Computed values

At the HSE06 level, a Mn_Ta center in L12 TaRh3 (1 out of 8) shows a density of states within about 0.4 eV of the Fermi level of 0.405 states/eV per atom, a spin polarisation near the Fermi level of 5.41 %, a net spin moment of the cell of 4.544 μB and a largest spin moment on one atom of 4.401 μB.

According to v2-sregTM, Nb4MoGe3 (space group #140) has a density of states within about 0.4 eV of the Fermi level of 0.585 states/eV per atom.

At the rVV10 level, a 2D sheet of ordered In0.875Ga0.125Se (space group #8) (2L) shows a mean electron mass of 0.14 m_e.

At the SevenNet-l3i5 (machine-learned potential) level, Hf3Ni2Si4 (space group #12) shows a bulk modulus of 171 GPa.

At the vdW-DF2 level, a (11-20)-oriented film of SrCu3 (~10 Å thick, outermost Cu replaced by Zn) shows a work function of 3.61 eV.

According to r²SCAN+D3(BJ)-ATM, a (100)-oriented surface of Mg5Zn4 (space group #139) (8.7 Å thick layer) (remark: doubtful) has a density of states within about 0.2 eV of the Fermi level of 0.457 states/eV per atom.

According to HSE06, a (101)-oriented surface of BaAlSiF (space group #129) (11.5 Å thick layer) has an ionization energy of 3.94 eV.

According to r²SCAN, a neutral Vac_Ge center (site 9 of 11) in SnGe11 (space group #6) (24-site supercell) has a mean outward shift of the defect site's first shell of neighbours of -0.470 Å and a largest shift of a host atom of 1.947 Å.

According to r²SCAN, a Si_P center in GaAlPAs (space group #156) (1 out of 9) has a theoretical widest gap near the Fermi level of 1.386 eV and a theoretical gap between filled and empty levels of 0.000 eV.

According to MACE-MPA-0 (machine-learned potential), Ru3Rh3Co (space group #160) has a shear modulus (Hill average) of 161.8 GPa, a Young's modulus (Hill average) of 407.5 GPa, an elastic constant C11 of 542.9 GPa, an elastic constant C12 of 182.0 GPa, an elastic constant C13 of 141.6 GPa and an elastic constant C33 of 526.6 GPa.

According to TASK, the (100) surface of Sc2InGa2N5 (space group C2/m) (10.4 Å film) has an ionization energy of 4.66 eV.

At the PBEsol level, Cu3O2F2 (space group #14) shows a spin polarisation near the Fermi level of 0.08 %.